First-principles data

Crystal & Symmetry & Theory & Calculated smallest direct gap [eV] & Hole mass (harmonic mean over directions) [m_e] \\
\hline
BiSb3S3Te3 & Pm & HISS+SOC & 0.463 & 0.132 \\